Calculated properties

Sb impurity at the (101̄2) symmetric tilt boundary with [12̄10] tilt axis in hexagonal close-packed Ru, most stable solute configuration, Γ = 1/0.69 atoms/nm² by r²SCAN → d_min(Sb-Ru) at the Sb solute 2.63 Å, QTAIM charge of the Sb solute 0.39 e, Voronoi volume V_V of solute Sb 15.9 Å3